First-principles data

Vanadium replacing gallium in β-gallium oxide (space group C2/m) (octahedral Ga site, +2 charge state, free-carrier scattering neglected, defect concentration 1×10²⁰ cm⁻³, directionally averaged) was studied in PBEsol (partly with r2SCAN force constants) + T-matrix and Boltzmann transport (remark: the same calculation in r2SCAN missed its lab check on dopants that give free carriers; the defect's scattering is probably a little low; the change in the bonds probably reaches beyond the atoms calculated), where its kL (T = 300 K, boundary scattering length 20 nm) equals 4.96 W/(m K), its kL (T = 300 K, boundary scattering length 100 nm) equals 7.57 W/(m K) and its kL (T = 300 K, boundary scattering length 1000 nm) equals 11.2 W/(m K).
Within PBEsol (partly with r2SCAN force constants) + T-matrix and Boltzmann transport, gallium replacing carbon in 4H-silicon carbide (4H phase, C h-site, charge q = 0, 1 unpaired spin, isotropic average) (remark: the same calculation in r2SCAN missed its lab check; leaves out scattering by the defect's spin or reorientation; rough, as its electronic state depends on the k-points; sensitive to a small gap between the defect's levels) is found to have a phonon thermal conductivity at room temperature and a defect density of 1 × 10¹⁷ cm⁻³ of 419 W/(m K), a κph (T = 300 K, n_def = 1 × 10¹⁸ cm⁻³) of 379 W/(m K), a lattice thermal conductivity at room temperature for a defect concentration of 1 × 10¹⁹ cm⁻³ of 267 W/(m K) and a phonon thermal conductivity at room temperature and a defect density of 1 × 10²⁰ cm⁻³ of 124 W/(m K).